Simulation summary

Calculations on RuBiSe (space group P2₁/c) with r²SCAN+rVV10, at 300 K with vibrations yield a r2SCAN volume at 300 K including vibrational effects of 21.11 Å³ per atom.

Calculations on the (010) surface of LiSn2Se3 (space group Immm) with r²SCAN+rVV10 yield a γ_surf of 0.41 J m-2.

With r²SCAN, we obtain for BeGd₂SrO₅ (space group Pnma) (remark: the magnetic order is undecided) a highest magnetic moment on any atom of 6.88 Bohr magnetons, a spontaneous magnetization of 0.00 T and an energy of the lowest non-ferromagnetic order relative to the ferromagnetic state of -2 meV per magnetic atom.

Calculations on NiErSi₃ (space group Cmmm) with r²SCAN yield a shear modulus of 95 GPa and a Young's modulus E of 230 GPa.

Calculations on Zn incorporated on the In sublattice (ZnIn) in indium titanate (space group Pnma) with the study of a defect (r²SCAN, against HSE06's band edges) yield a formation energy of the defect with the Fermi level at mid-gap, under growth conditions that favour it of 1.46 eV.

Calculations on KBi2CuS4 (space group Cmc21) with r²SCAN yield a density of 5.41 g/cm3, a formation energy ΔE_cp relative to the most competing phases of 1 meV atom⁻¹ and an atomization energy per atom of 3.29 eV atom⁻¹.

With r²SCAN, we obtain for Cd31MoSe32 (space group Pm-3m) a K_0 of 67 GPa.

With r²SCAN, we obtain for Nb8O12F (space group P-1) (no spin) a density of 6.74 g/cm3, an atomization energy per atom of 6.61 eV atom⁻¹ and a D(E_F) of 0.179 per eV per atom.

With RPBE, we obtain for the Zr₂HfYN₄ (01-18) surface (space group R3m) a DFT-RPBE adsorption energy E_ads of H of -0.35 eV, a RPBE E_ad(OH) of -1.677 eV and an E_ads(H) − E_ads(OH) (RPBE) of 1.32 eV.

With r²SCAN, we obtain for WHg₇Tl₁₆Te₁₆ (space group P1) a density of 8.19 g/cm3, a formation energy ΔE_cp relative to the most competing phases of 71 meV atom⁻¹ and an atomization energy per atom of 2.25 eV atom⁻¹.

Calculations on Sc4GeN3 (space group P63/mmc) with r²SCAN yield an equilibrium crystal shape (ECS) elongation of 1.63, a flatness of the crystal's equilibrium form of 1, a dominant facet family's share of the equilibrium crystal shape (ECS) area of 56 %, an average surface energy γ_avg of the Wulff particle of 1.698 J m-2, a ΔE_f (5 nm particle) of -1.640 eV atom⁻¹ and a degree of sphericity of the equilibrium crystal habit of 0.91.

Calculations on CoZrPa (space group Fddd) with r²SCAN yield a net spin moment of 0.00 μB/atom.